DFT (r2SCAN) predicts that the (10-10) surface of CoPd in P-3m1 (9.1 Å film) has a work function of 4.89 eV.
DFT (PBE) gives the (100) surface of MgZr2TiBi2 in Immm (6.3 Å film) (remark: doubtful: the cell's symmetry or starting geometry may have kept it from a lower structure) a work function of 3.76 eV.
DFT (PBEsol) predicts that a (11-20)-oriented surface of Zr4AlPb in P-6m2 (slab thickness = 10.0 Å) has a work function of 4.19 eV.
DFT (PBE) gives a (11-20)-oriented surface of ScAl2P3 in P-6m2 (slab thickness = 5.4 Å) a work function of 4.55 eV.
DFT (PBEsol) predicts that a (110)-oriented surface of FeCoB in Fmmm (slab thickness = 5.3 Å) has a work function of 4.55 eV.
DFT (PBE) gives a sheet of ZrPtSb2Br2 in Pm (1 layer) (remark: doubtful: the cells may differ in a second way, such as a distortion that only some of them made, so their differences needn't come from the stated change) a work function of 4.76 eV.
PBE+D4 gives a nanosheet of Bi3Se4 in R-3m (1L) a work function of 4.50 eV.
DFT (PBEsol) predicts that the (100) surface of K2PbPCl in Cmmm (6.5 Å film) has a work function of 2.59 eV.
DFT (PBE) predicts that a (11-20)-oriented surface of Nb2CoCuSn2 in P3m1 (slab thickness = 8.7 Å) has a work function of 4.49 eV.
optB88-vdW predicts that the (11-20) surface of HfZrN2 in P-6m2 (9.4 Å film) has a work function of 3.98 eV.
DFT (PBE) predicts that a (001)-oriented surface of alpha-TiPt (slab thickness = 4.8 Å) has a work function of 3.75 eV.
DFT (PBE) gives a (100)-oriented surface of PbPd2As2 in P4/nmm (slab thickness = 6.6 Å) a work function of 4.34 eV.